DFT results

## NbAs (space group I41md), free-standing 0.69 nm thick (100) film, 4 atomic layers, with 2.4 O atoms/nm² adsorbed in an ordered layer on the top face, 300 K, current along [010]
PBEsol + non-self-consistent spin-orbit coupling on rescaled r2SCAN geometries results
remark: not checked against measurements; a slightly lower magnetic state may exist; for the clean film: a slightly lower magnetic state may exist
ballistic conductance relative to the clean film along the same crystal direction: 0.680

## Co (space group P63/mmc), free-standing 1.19 nm thick (0001) film, 6 atomic layers, with 9.6 H atoms/nm² adsorbed in an ordered layer on the top face, 300 K, current along [11-20]
r2SCAN on rescaled PBEsol geometries results
remark: not checked against measurements; for the clean film: a lower magnetic state may have been missed
ballistic conductance relative to the clean film along the same crystal direction: 0.829